[ωB97M-V/SMD//B3LYP-D4 with no outer waters] [Bi(C₆H₄O₂)(H₂O)₃]+ in aqueous media, roughly square pyramidal, singlet, ligand bound by 2 phenolic O; ligand, in any protonation state: catecholate: Bi IAO atomic charge = 1.79 e, intrinsic atomic orbital charge on the catecholate ligand = -1.20 e, average H2O ligand charge (IAO) = 0.14 e, most positive H atomic charge (IAO) = 0.436 e
[CCSD(T)//ωB97X-D3(BJ)] process e⁻ + IrCl₂(OH) → IrCl₂ + OH⁻ (dissociative attachment, gas phase) (remark: not checked against measurements; a ground state's spin is unsure): thermodynamic threshold energy at 0 K = 0.83 eV
[ωB97M-V//ωB97X-D3(BJ)] gas-phase dissociative ionization e⁻ + HfEtCl → HfCl⁺ + C2H5 + 2 e⁻ (remark: not checked against measurements; the spin-orbit correction may lower a closed shell slightly too much; spin-contaminated): thermodynamic threshold energy at 0 K = 9.89 eV
[ωB97M-V/C-PCM//B3LYP-D4] ethylenediamine-mediated hydrolysis of the Si–O linkage in the SiO₂ model compound Si(OSiH₃)₂(OH)-OSiH₃ under aqueous conditions, extra explicit waters: 3, etchant: 1 M, mechanism: associative (remark: this method missed its lab check; in ωB97M-V/SMD it lies below a neighboring minimum, so is no barrier from that side): free energy of the hydrogen-transfer transition state TS2 with respect to the isolated reactants at 25 °C = 34.0 kJ/mol